r2SCAN gives Mn<sub>3</sub>Ru<sub>7</sub> (space group P3m1, trigonal) a cell volume per atom of 13 Å³ per atom.